Simulation summary

Fe (Im-3m), brittle cleavage along a (100) sheet of P solutes occupying Fe lattice sites, 3.22 P atoms/nm² (1 per 4 primitive surface cells), charge-neutral supercell, cleaved between atomic layers 1.39 Å apart; DFT (PBEsol); largest local moment μ_max for a cleavage gap opened by 0.25 Å without relaxation: 2.45 μB; largest local moment μ_max for a cleavage gap opened by 0.45 Å without relaxation: 2.56 μB; largest local moment μ_max for a cleavage gap opened by 0.6 Å without relaxation: 2.61 μB; largest local moment μ_max for a cleavage gap opened by 0.65 Å without relaxation: 2.62 μB; largest local moment μ_max for a cleavage gap opened by 0.9 Å without relaxation: 2.65 μB; largest local moment μ_max for a cleavage gap opened by 1.4 Å without relaxation: 2.79 μB
TiAl (P4/mmm), isolated 1.83 nm thick (110) slab, 13 atomic monolayers, Al termination top and bottom, 4-atom cell indexing; DFT (r2SCAN) (remark: magnetic here, unlike the bulk, perhaps spuriously; functionals differ widely on its moments); max. site magnetic moment: 0.73 μB; lowest signed atom-resolved magnetic moment (positive along the largest moment): -0.22 μB; net total of the atom-resolved magnetic moments (13-atom cell): 0.99 μB
Ta2Si (I4/mcm), freestanding NW (wire axis ∥ [001], D = 0.85 nm), wire stoichiometry Ta12Si6, 18 atoms in the 1D unit cell; PBEsol on rescaled r²SCAN geometries (remark: functionals differ widely on its moments); max. site magnetic moment: 0.00 μB